First-principles data

formula  symmetry  case  functional  remark  surface energy [J/m²]
mitrofanovite Pt<sub>3</sub>Te<sub>4</sub>  -  (11-20) slab, 10.0 Å slab  PBEsol  -  1.02
V<sub>3</sub>CoNi<sub>2</sub>Si<sub>3</sub>  P3m1  (11-20) slab, 5.6 Å slab  r2SCAN+rVV10  -  1.91
Pd<sub>7</sub>Cu<sub>5</sub>  C2/m  (100) slab, 7.2 Å slab  MACE-MPA-0 (machine-learned potential)  doubtful: the cells may differ in a second way, such as a distortion that only some of them made, so their differences needn't come from the stated change  1.43
Zr5TiZn6  Cmmm  (010) surface, 20.7 Å film  HSE12  doubtful: it includes the strain energy of another functional's geometry  1.93
Pt2Ag3  R-3m  (10-11) surface, 7.2 Å film  optB88-vdW  doubtful: it includes the strain energy of another functional's geometry  1.49
Cu2SnP2  P-3m1  (11-20) surface, 7.6 Å film  HSE06  doubtful: it includes the strain energy of another functional's geometry  0.65
In<sub>2</sub>Ga<sub>2</sub>STe<sub>5</sub>  Cm  (010) slab, 6.2 Å slab  PET-OMat-S (machine-learned potential)  doubtful: the cells may differ in a second way, such as a distortion that only some of them made, so their differences needn't come from the stated change  0.25
Pd<sub>5</sub>Al<sub>6</sub>  C2/m  (110) slab, 11.0 Å slab  HSE06  doubtful: it includes the strain energy of another functional's geometry  1.65
Ta<sub>5</sub>WRu<sub>4</sub>  P4/mmm  (110) slab, 9.0 Å slab  SOGGA  doubtful: it includes the strain energy of another functional's geometry  2.66
Pd<sub>4</sub>Ag  R-3m  (10-11) slab, 4.8 Å slab  HSE06  doubtful: it includes the strain energy of another functional's geometry  1.37
CoCu<sub>3</sub>Al  I4mm  (110) slab, 5.6 Å slab  r2SCAN  -  1.59
HfCrSi  Pnma  (100) slab, 13.3 Å slab  SevenNet-l3i5 (machine-learned potential)  -  2.64
KCaBrI2  P21/m  (010) surface, 9.2 Å film  PET-MAD-S 1.6 (machine-learned potential)  -  0.22
PdAg<sub>2</sub>  Pnma  (001) slab, 18.1 Å slab  SevenNet-l3i5 (machine-learned potential)  -  0.97
In<sub>2</sub>Ga<sub>2</sub>BAs<sub>5</sub>  Cm  (010) slab, 7.9 Å slab  PBEsol  -  0.51
Y<sub>5</sub>Bi<sub>4</sub>Se  I4/m  (100) slab, 19.4 Å slab  vdW-DF-cx  doubtful: it includes the strain energy of another functional's geometry  0.97